{"formula": "V₄CAs₂", "sg": "Pbam, orthorhombic", "xc": "r²SCAN", "E_form [eV per atom]": -0.6}
{"formula": "Cs₃Li₂Br₃Cl₂", "sg": "I4/mmm, tetragonal", "xc": "r²SCAN+rVV10", "E_form [eV per atom]": -2.0}